First-principles data

At the SevenNet-0 (machine-learned potential) level, PdNiGeSi in Pmm2 shows a V/N of 13.9 Å^3/atom.